PBEsol on HSE06 geometries run on monoclinic hafnium oxide (No. 14), Nb_Hf–Sr_Hf pair, charge -2, spin 1/2, about C1 symmetry, nucleus: Hf with 7 O at 2.05 to 2.24 Å, 3.39 Å from the atom with the most spin (remark: hardly checked against measurements for such a metal; the isotropic part lacks core polarization) finished: A_iso(¹⁷⁷Hf) = 19.8 MHz, dipolar ¹⁷⁷Hf hyperfine coupling constant T (A∥ = a_iso + 2T) = 0.38 MHz